GGA-PBE predicts that BaPtSb in No. 187 (remark: doubtful) has a Fermi velocity averaged over the Fermi surface of 4.383 10⁵ m/s.
GGA-PBEsol predicts that Ba3PbTa2O9 in No. 194 has a cell volume per atom of 16.6 Å^3/atom.
PBE0 gives Mg2ZnO3 in No. 164 a theoretical electronic band gap of 4.70 eV.
r2SCAN+rVV10 gives CdSnO2 in No. 99 (at 1 GPa) a lattice constant a of 3.871 Å, a lattice constant c of 4.325 Å, a density of 6.740 g/cm³ and a mean distance to the closest neighbouring atom of 2.180 Å.
GGA-PBEsol predicts that a sheet of Sb2SeTe2 (+0.75% biaxial strain in its plane) has an effective mass of electrons of 0.10 m₀.
PBE+D3(BJ) predicts that WMoS3Se in No. 156 (at 2 GPa) has a lowest q = 0 optical phonon frequency ν_opt (minus sign if imaginary) of 37.14 1/cm, a ⟨ε_∞⟩ of 13.16 and an orientationally averaged refractive index in the long-wavelength limit of 3.627.
GGA-PBE gives GeSi2N4 in No. 6 (-3% uniaxial strain along [001]) a lattice constant a of 7.827 Å, a b-axis length of 2.997 Å, a lattice constant c of 7.578 Å, a density of 3.937 g/cm³, a mean distance to the closest neighbouring atom of 1.756 Å and a shortest center-to-vertex distance in the Si coordination polyhedron of 1.716 Å.
LDA gives TiMoN2 in No. 194 an average DOS within approximately ±0.2 eV of the Fermi level of 0.594 states/eV per atom.
In experiments on unstrained CdF2 (Fm-3m), the density is 6.33 g/cm³ (298 K). GGA-PBEsol predicts that fluorite CdF2 in Fm-3m (-3.6% biaxial strain in the (001) plane) has a density of 6.683 g/cm³, a mean distance to the closest neighbouring atom of 2.300 Å, a shortest center-to-vertex distance in the Cd coordination polyhedron of 2.300 Å, a distance from cadmium to the furthest atom in its first coordination sphere of 2.300 Å and an out-of-plane strain normal to (001) of 3.082 %.
WC predicts that HgBe3S3Se in P3m1 has a cell volume per atom of 17.3 Å^3/atom.
GGA-PBE gives ZrHf3Si4 in No. 6 (-1.2% biaxial strain in the (001) plane) a lattice constant a of 5.207 Å, a b-axis length of 3.753 Å, a lattice constant c of 7.008 Å, a density of 8.960 g/cm³, a mean distance to the closest neighbouring atom of 2.575 Å and a shortest center-to-vertex distance in the Zr coordination polyhedron of 2.698 Å.
PW91 gives NaLiTa2O6 in No. 65 (remark: doubtful: it includes the strain energy of another functional's geometry) a ΔH_f of -2.67 eV per atom.